First-principles data

ordered CdTe0.75Se0.25 (P-43m, cubic) / hybrid DFT (HSE06) (remark: doubtful: it includes the strain energy of another functional's geometry) / enthalpy of mixing ΔH_mix from the F-43m end members CdTe and CdSe 11.15 meV/atom